DFT results

elementary step CH3CNCH3* + * → CH3N* + CH3C* on Al-terminated NiAl(100)
functional: rev-vdW-DF2
length of the breaking C-N bond in the transition state: 2.72 Å
absolute value of the transition-state imaginary frequency, frozen slab: 140 1/cm
net Bader charge of the adsorbate at the transition state: -2.63 e
E_ZPE(TS) − E_ZPE(IS): -0.10 eV